Simulation summary

We ran r2SCAN meta-GGA on the (001) surface of TiAs (P213) (5.0 Å film) and found that its surface energy σ is 0.3 J/m2. We ran TM on Fe5CoRh2 (I4/mmm) and found that its net magnetization is 2.3 μ_B/atom. We ran MACE-MPA-0 (machine-learned potential) on PdPt3Ge2 (Pmc21) (remark: doubtful: it relaxed to a cell whose proportions differ from the given one's by over 8%; without LO-TO splitting) and found that its ω_max(Γ) is 246 1/cm. When C2 Ga2 Mn1 Mo3 (P3m1, #156) is calculated with HSE06 hybrid DFT, the net magnetization is 0.3 μ_B/atom. We ran DFT (PBEsol) on beta-diniobium carbide and found that its near-Fermi-level density of states (DOS, window half-width ≈ 0.4 eV) is 0.484 states/eV per atom. When the (001) facet of tellurium (Pm-3m, #221) (9.7 Å film) is calculated with DFT (PBEsol), the calculated band-gap energy is 0.0 eV. In the lab, bulk Te (hexagonal, P3121) shows a band gap of 0.34 eV. When a Lu dopant on an Y site (Lu_Y) in M-yttrium tantalate (C2/c, #15) (1 in 4) is calculated with r2SCAN meta-GGA, the a is 6.973 Å, the unit-cell parameter b is 10.93 Å, the c is 5.052 Å, the ⟨dNN⟩ (dopant site, 8-fold coordination) is 2.333 Å and the relative change in volume per atom is -0.884 %. We ran HSE06 hybrid DFT on Rb1 S2 Tb1 (R-3m, #166) and found that its net magnetization is 1.5 μ_B/atom. When the (10-10) facet of Bi2 Mg6 Rh1 (P-62m, #189) (7.0 Å film) is calculated with r2SCAN meta-GGA, the mean nearest-neighbor separation is 2.806 Å, the slab thickness d between the centres of the outermost atoms is 5.027 Å and the shortest interatomic contact is 2.616 Å. We ran HSE06 hybrid DFT on a neutral missing Ni atom (v_Ni) in Ni1 Pt3 Si4 Zr2 (P-4m2, #115) (40-atom cell, from the pure elements) (remark: doubtful: it includes the strain energy of another functional's geometry) and found that its defect formation energy is 1.8 eV. When a Ru dopant on a Mn site (Ru_Mn) in Ba2 Ca1 Mn1 O6 (Fm-3m, #225) (1 in 4) is calculated with r2SCAN meta-GGA, the near-Fermi-level density of states (DOS, window half-width ≈ 0.4 eV) is 0.698 states/eV per atom, the spin polarization ratio near the Fermi energy is 66.04 %, the total spin moment ms of the cell is 5.003 Bohr magnetons and the max. atomic spin moment ms is 2.295 Bohr magnetons. When the (001) surface of BaWO4 (P21/m) (21.8 Å film) is calculated with HSE06 hybrid DFT, the calculated minimum direct band gap is 3.904 eV.